Relaxed structures from a DFT study of these cases:
- B on Si's site with added H near the interface of HfO2 on Si(001)
- B on Si's site near the interface of HfO2 on Si(001)

They can include metastable forms and reference structures, such as a clean host or a free molecule. Learned potentials proposed many of the starting structures, and made any amorphous part.

A periodic cell (BH5Hf39O90Si103, charge -2), relaxed in HSE06:
238
Lattice="10.8885 0 0 0 10.8885 0 -0.3885 -0.5417 31.6355" pbc="T T T"
O 6.576 9.653 0.126
O 1.394 9.366 0.181
O 1.209 4.143 0.344
Si 7.672 8.424 0.432
Si 0.204 10.474 0.397
Si 2.425 3.07 0.577
Si 5.503 10.825 0.577
Si 5.879 4.968 0.746
Si 0.005 5.201 0.67
Si 2.462 8.256 0.731
Si 7.505 3.192 0.826
Si 1.252 1.314 1.708
Si 9.386 9.482 1.734
Si 4.017 4.099 1.95
Si 6.721 6.809 1.918
Si 3.987 9.559 1.915
Si 6.636 1.389 2.017
Si 9.344 4.062 1.99
Si 1.187 6.766 1.983
Si 2.573 0.028 3.215
Si 8.096 -0.022 3.197
Si 10.757 2.612 3.186
Si 10.674 8.154 3.239
Si 2.622 5.444 3.291
Si 8.068 5.496 3.34
Si 5.309 8.141 3.257
Si 5.244 2.692 3.367
Si 9.408 1.315 4.611
Si 1.224 4.021 4.563
Si 6.653 4.094 4.638
Si 1.188 9.53 4.564
Si 6.7 9.516 4.57
Si 3.888 1.327 4.676
Si 3.939 6.814 4.651
Si 9.407 6.819 4.695
Si 5.308 -0.043 5.953
Si 10.737 -0.035 5.982
Si 2.537 2.697 6.003
Si 8.023 2.692 5.951
Si 5.285 5.435 6.006
Si 10.776 5.397 5.958
Si 2.54 8.165 5.957
Si 8.008 8.171 5.994
Si 6.65 1.331 7.324
Si 9.384 4.053 7.308
Si 1.215 6.77 7.34
Si 6.649 6.806 7.344
Si 3.926 9.499 7.311
Si 1.181 1.331 7.353
Si 3.912 4.057 7.353
Si 9.368 9.509 7.358
Si 2.564 -0.037 8.669
Si 7.992 -0.028 8.712
Si 5.276 2.679 8.694
Si 10.709 2.698 8.698
Si 2.557 5.409 8.725
Si 8.023 5.423 8.654
Si 5.258 8.136 8.693
Si 10.717 8.121 8.695
Si 6.652 4.08 10.005
Si 1.215 9.48 10.029
Si 3.889 1.314 10.052
Si 9.347 1.349 10.06
Si 1.179 4.037 10.081
Si 3.93 6.764 10.075
Si 9.362 6.75 10.062
Si 6.601 9.496 10.062
Si -0.135 -0.018 11.36
Si 5.22 -0.044 11.428
Si 2.535 2.659 11.438
Si 7.98 2.742 11.386
Si 5.29 5.38 11.414
Si 2.546 8.109 11.414
Si 7.935 8.074 11.387
Si 10.717 5.401 11.451
Si 9.344 9.483 12.597
Si 6.525 1.45 12.691
Si 1.177 1.299 12.827
Si 3.922 4.021 12.772
Si 9.339 4.048 12.813
Si 1.247 6.719 12.807
Si 6.607 6.717 12.834
Si 3.867 9.453 12.81
Si 7.965 0.047 13.793
Si 10.673 8.131 13.972
Si 2.555 -0.057 14.207
Si -0.133 2.744 14.174
Si 5.182 2.68 14.238
Si 2.627 5.324 14.209
Si 7.964 5.353 14.228
Si 5.192 8.05 14.175
Si 6.636 9.619 15.126
Si 9.229 1.319 15.269
Si 9.455 6.743 15.416
Si 1.113 9.396 15.43
Si 1.381 3.879 15.637
Si 3.767 1.365 15.678
Si 6.546 4.038 15.655
Si 3.934 6.667 15.711
Si 8.105 8.386 16.389
Si 10.324 -0.276 16.535
H 1.345 1.477 16.525
Si 1.953 7.56 16.637
Si 5.468 0.031 16.713
Si 7.66 2.281 16.747
Si 0.349 5.76 16.663
B 2.242 2.29 16.793
O 9.163 9.505 17.167
O 6.598 1.115 17.284
Si 5.193 5.218 17.281
O 6.93 7.793 17.285
H 8.377 2.79 17.94
O 4.979 9.922 17.945
O 10.519 0.427 18.015
O 4.235 4.152 18.002
H 2.08 7.973 18.053
O 2.39 2.376 18.25
O -0.067 5.423 18.189
O 5.957 5.914 18.579
Hf 6.002 8.059 19.04
Hf 0.999 1.421 19.343
Hf 9.204 10.258 19.29
O 7.749 8.967 19.407
O 1.67 10.322 19.468
O 3.914 7.933 19.552
O 10.555 2.847 19.739
Hf 3.673 10.04 19.662
Hf 3.881 3.268 19.798
O 8.039 0.911 19.871
O 4.275 1.122 19.895
Hf 10.103 4.869 19.929
O 8.584 6.191 19.862
O 5.948 3.062 20.044
O 10.144 8.762 20.233
O 2.462 4.587 20.423
Hf 6.821 5.028 20.433
O 8.483 3.798 20.584
O 5.492 9.809 20.592
O 10.46 0.384 20.749
Hf 6.19 1.069 20.72
O 6.533 7.244 20.836
O 2.008 1.962 21.003
O 4.807 5.158 20.985
Hf 3.316 6.635 21.074
Hf 8.45 7.865 21.174
Hf 9.215 2.039 21.31
Hf 0.832 9.59 21.409
O 0.349 5.263 21.508
O 1.484 7.657 21.543
O 2.898 10.131 21.585
O 7.682 9.825 21.869
O 3.946 2.96 22.144
O 7.338 1.993 22.156
Hf 1.706 3.776 22.19
O 4.355 7.722 22.282
O 9.122 6.297 22.419
O -0.226 2.81 22.521
O 6.866 4.936 22.479
O 5.267 0.567 22.59
Hf 3.241 0.959 22.604
Hf 5.743 9.06 22.634
O 10.115 8.674 22.763
O 3.014 5.463 22.884
Hf 0.147 6.735 22.958
Hf 4.964 4.508 23.122
O 0.95 -0.346 23.283
O 7.425 7.946 23.301
O 9.179 0.779 23.421
O 2.026 2.211 23.624
Hf 8.617 9.745 23.692
Hf 0.195 1.467 24.034
Hf 6.795 1.498 24.039
O 0.851 5.03 24.036
Hf 7.795 5.989 23.998
O 5.906 3.217 24.343
O 1.605 7.704 24.315
O 3.296 -0.245 24.393
O 6.643 10.363 24.354
O 5.685 5.964 24.488
O 4.985 8.553 24.69
O 9.91 6.633 24.825
Hf 2.595 5.969 24.891
O 3.617 4.214 25.03
Hf 1.641 9.595 25.133
O 8.52 4.386 25.198
O 0.216 2.835 25.504
O 5.148 1.319 25.59
Hf 10.489 4.78 25.725
O 8.801 9.581 25.693
O 0.748 0.407 25.766
O 7.952 1.498 25.773
Hf 4.803 10.251 25.76
O 7.621 6.97 25.876
Hf 5.645 7.229 26.058
Hf 4.369 2.983 26.329
O 1.392 5.597 26.504
O 3.63 6.787 26.471
Hf 9.391 7.748 26.534
O 0.309 8.728 26.672
O 3.073 9.438 26.656
Hf 7.785 3.274 26.852
O 5.914 4.153 26.885
O 6.191 9.178 27.01
Hf 7.996 -0.129 27.285
Hf 0.476 1.807 27.313
O 2.503 2.667 27.313
O 9.769 3.364 27.342
O 9.909 5.973 27.501
O 9.825 0.461 27.836
O 4.471 0.308 27.927
O 7.138 1.71 28.054
Hf 2.268 6.572 28.059
O 6.025 6.726 28.126
O 8.892 8.866 28.2
O 1.43 0.173 28.511
Hf -0.093 9.686 28.644
Hf 3.082 9.862 28.593
O 7.809 4.34 28.721
O 3.645 5.257 28.694
O 4.712 2.934 28.773
Hf 5.815 4.86 28.873
O 1.64 8.38 28.898
Hf 10.077 4.591 29.004
O 6.95 -0.459 29.133
O 0.523 2.927 29.068
Hf 2.5 3.561 29.144
Hf 6.378 8.482 29.138
O 1.182 5.297 29.174
Hf 5.622 1.138 29.258
O 4.441 8.636 29.382
O 7.463 7.422 30.531
O 10.254 10.191 30.511
O 2.746 2.421 30.762
O 5.412 4.817 30.815
O 4.712 0.226 30.868
O 9.799 5.073 30.919
H 7.357 2.264 31.01
H 2.723 7.025 31.218

A periodic cell (H4Hf39O90Si104), relaxed in r2SCAN:
237
Lattice="10.8885 0 0 0 10.8885 0 -0.3885 -0.5417 31.6355" pbc="T T T"
O 1.322 9.36 0.154
O 1.183 4.156 0.27
Si 7.635 8.387 0.393
Si 0.15 10.489 0.395
Si 5.353 10.708 0.426
Si 2.4 3.085 0.543
Si 10.863 5.201 0.646
Si 7.432 3.19 0.728
Si 5.817 4.984 0.72
Si 2.382 8.228 0.685
Si 1.222 1.328 1.669
Si 9.317 9.495 1.694
Si 6.52 1.349 1.833
Si 9.29 4.042 1.913
Si 3.961 4.126 1.927
Si 6.681 6.806 1.895
Si 3.914 9.513 1.875
Si 1.126 6.763 1.966
Si 8 0 3.105
Si 10.711 2.622 3.132
Si 2.537 0.033 3.167
Si 5.269 8.142 3.223
Si 10.616 8.171 3.198
Si 5.205 2.676 3.276
Si 2.573 5.464 3.27
Si 8.039 5.486 3.288
Si 9.338 1.33 4.533
Si 1.169 4.038 4.518
Si 1.142 9.547 4.514
Si 6.647 9.539 4.52
Si 3.856 1.338 4.618
Si 6.613 4.086 4.567
Si 3.895 6.832 4.619
Si 9.364 6.826 4.647
Si 5.272 -0.016 5.912
Si 10.683 -0.008 5.914
Si 2.502 2.72 5.937
Si 7.989 2.716 5.901
Si 5.255 5.446 5.943
Si 10.74 5.425 5.919
Si 2.503 8.198 5.916
Si 7.967 8.192 5.935
Si 1.142 1.362 7.282
Si 6.618 1.362 7.279
Si 3.874 4.087 7.288
Si 9.348 4.084 7.262
Si 1.181 6.805 7.296
Si 6.613 6.829 7.288
Si 3.89 9.534 7.272
Si 9.327 9.536 7.298
Si 2.53 0.014 8.617
Si 5.24 2.724 8.633
Si 10.692 2.737 8.64
Si 7.993 5.461 8.61
Si 5.234 8.173 8.646
Si 10.686 8.168 8.643
Si 7.968 0.006 8.661
Si 2.54 5.454 8.667
Si 3.861 1.372 10.001
Si 9.335 1.386 9.999
Si 1.168 4.084 10.019
Si 6.611 4.12 9.951
Si 3.906 6.811 10.029
Si 9.332 6.804 10.011
Si 1.179 9.541 9.975
Si 6.575 9.543 10.02
Si 10.735 0.04 11.331
Si 7.954 2.774 11.304
Si 2.531 8.194 11.346
Si 5.206 0.033 11.38
Si 2.521 2.723 11.396
Si 5.274 5.434 11.374
Si 10.715 5.46 11.376
Si 7.92 8.138 11.353
Si 9.326 9.549 12.581
Si 6.551 1.49 12.666
Si 3.923 4.066 12.739
Si 9.307 4.105 12.688
Si 1.229 6.813 12.725
Si 1.164 1.374 12.792
Si 6.584 6.787 12.793
Si 3.83 9.561 12.751
Si 7.96 0.085 13.835
Si 10.676 8.209 13.94
Si 10.652 2.787 14.076
Si 7.989 5.404 14.135
Si 2.64 5.451 14.107
Si 5.153 8.161 14.099
Si 2.533 0.038 14.197
Si 5.24 2.757 14.198
Si 6.606 9.65 15.161
Si 9.206 1.381 15.312
Si 1.075 4.251 15.389
Si 9.406 6.839 15.359
Si 1.106 9.468 15.41
Si 3.94 1.338 15.613
Si 6.632 4.133 15.628
Si 3.922 6.801 15.645
Si 8.013 8.349 16.375
Si 10.289 -0.271 16.531
O 1.734 3.327 16.564
Si 0.237 5.992 16.702
Si 1.958 7.679 16.672
Si 5.521 0.035 16.767
Si 7.66 2.354 16.819
Si 5.788 5.935 16.987
O 9.109 9.489 17.149
Si 3.25 3.023 17.192
O 6.804 7.418 17.17
O 6.608 1.168 17.332
O 10.597 0.382 18.018
H 8.369 2.866 18.018
O 4.996 9.943 18
H 2.146 8.121 18.072
O -0.062 5.451 18.199
O 2.715 2.206 18.578
O 5.78 5.818 18.63
Hf 5.967 7.99 19.185
O 7.751 8.883 19.286
Hf 9.248 10.202 19.283
Hf 1.057 1.383 19.45
O 1.693 10.274 19.535
O 3.908 7.869 19.618
Hf 3.677 9.979 19.728
O 10.628 2.817 19.765
O 8.112 0.852 19.876
O 8.573 6.11 19.861
Hf 10.136 4.823 19.953
O 6.006 2.961 20.064
O 4.364 0.977 20.175
Hf 3.971 3.092 20.229
O 10.141 8.71 20.259
O 2.51 4.494 20.523
Hf 6.85 4.899 20.484
O 5.526 9.634 20.624
O 8.542 3.729 20.66
O 10.518 0.344 20.766
Hf 6.304 0.813 20.832
O 6.552 7.136 20.855
O 2.058 1.893 21.135
O 4.845 5.029 21.082
Hf 3.331 6.55 21.155
Hf 8.465 7.809 21.193
Hf 9.254 1.965 21.386
O 0.366 5.223 21.539
Hf 0.865 9.539 21.48
O 1.521 7.595 21.573
O 2.943 10.002 21.657
O 7.675 9.836 21.844
O 7.353 1.891 22.207
O 4.058 2.839 22.291
Hf 1.684 3.746 22.31
O 9.157 6.285 22.417
O 4.412 7.616 22.35
O 6.931 4.876 22.522
O -0.203 2.781 22.579
O 5.294 0.383 22.689
Hf 3.246 0.823 22.727
O 10.168 8.658 22.787
Hf 5.739 9.014 22.761
O 3.047 5.396 22.949
Hf 0.185 6.707 22.999
Hf 5.033 4.487 23.243
O 1.046 -0.342 23.301
O 7.469 7.929 23.278
O 9.259 0.723 23.389
O 2.068 2.181 23.708
Hf 8.652 9.721 23.724
Hf 7.865 5.966 24.034
Hf 0.237 1.424 24.108
Hf 6.814 1.445 24.119
O 0.883 4.991 24.069
O 1.645 7.687 24.344
O 6.001 3.204 24.433
O 6.75 10.308 24.436
O 3.316 -0.298 24.492
O 5.758 5.962 24.521
O 9.957 6.617 24.84
O 5.012 8.559 24.753
Hf 2.637 5.963 24.961
O 3.689 4.211 25.1
O 8.572 4.381 25.224
Hf 1.676 9.54 25.267
O 5.164 1.284 25.601
O 0.272 2.82 25.551
O 8.931 9.581 25.705
O 0.759 0.363 25.821
O 8.038 1.481 25.771
Hf 10.543 4.763 25.777
O 7.683 7.003 25.861
Hf 4.79 10.234 25.902
Hf 5.708 7.222 26.109
Hf 4.418 2.958 26.404
O 3.685 6.815 26.486
O 1.436 5.628 26.556
Hf 9.446 7.736 26.58
O 0.389 8.658 26.75
O 3.075 9.459 26.799
Hf 7.826 3.259 26.863
O 5.964 4.16 26.903
O 6.257 9.168 27.051
Hf 8.039 -0.169 27.307
O 2.543 2.664 27.346
Hf 0.509 1.796 27.375
O 9.802 3.352 27.371
O 9.922 5.956 27.517
O 4.518 0.298 27.944
O 9.844 0.467 27.868
O 7.117 1.667 28.012
Hf 2.36 6.656 28.123
O 6.146 6.706 28.121
O 8.924 8.868 28.216
O 1.456 0.197 28.569
O 3.703 5.271 28.669
Hf -0.047 9.695 28.704
O 4.762 2.927 28.78
O 7.848 4.293 28.751
Hf 3.146 9.912 28.824
Hf 5.881 4.864 28.888
Hf 10.126 4.603 29.03
O 1.665 8.444 29.021
O 0.565 2.956 29.099
O 6.962 -0.47 29.193
Hf 2.54 3.604 29.154
O 1.232 5.352 29.189
O 4.397 8.412 29.242
Hf 6.38 8.457 29.183
Hf 5.661 1.139 29.28
O 7.498 7.354 30.507
O 10.202 10.242 30.512
O 4.424 -0.052 30.635
O 2.792 2.434 30.756
O 5.361 4.873 30.798
H 7.251 2.309 30.882
O 9.778 5.133 30.906
H 2.651 7.002 31.172
O 6.084 9.019 31.585
